Within RPBE, Te at the Σ5 (310)[001] symmetric tilt grain boundary in fcc Cu (one solute atom per 0.81 nm²) (remark: the same calculation in r2SCAN missed its lab check) is found to have a segregation energy from a substitutional site in bulk Cu (negative if bound) (most stable site) of -0.98 eV.